Crystal  System  Functional  Remark  Quadrupole coupling C_Q of ¹⁷O [MHz]
In-Ga-Zn oxide (amorphous, 2:1:2 metal atomic ratio)  O atom (bonded to 3 In and 1 Zn at 1.96 to 2.19 Å), undefected host, quenched structure no. 6  LAK on r2SCAN geometries  such values missed their lab check; a learned potential made the glass  1.88